Computed values

Task: estimate the r²SCAN+D3(BJ) result for a neutral Te-on-In antisite defect (6-fold site) in ordered InSbSe0.5Te2.5 [Cm] (30-atom supercell).
Answer: density of states N(E) averaged over approximately EF ± 0.4 eV 0.260 states/eV per atom

Task: estimate the SCAN+rVV10 result for the neutral C vacancy (next to 1 Mo and 3 Si) in W2MoSiC4 [P3m1] (32-atom supercell).
Answer: density of states N(E) averaged over approximately EF ± 0.4 eV 0.449 states/eV per atom

Task: estimate the AM05 result for Cd substituting for Al in AuCu2AlS4 [I-42m] (1 in 4).
Answer: density of states N(E) averaged over approximately EF ± 0.4 eV 0.613 states/eV per atom

Task: estimate the HSE12 result for the neutral B vacancy (site 2 of 3) in CrB2 (chromium diboride) [P63/mmc] (48-atom supercell).
Answer: density of states N(E) averaged over approximately EF ± 0.4 eV 0.225 states/eV per atom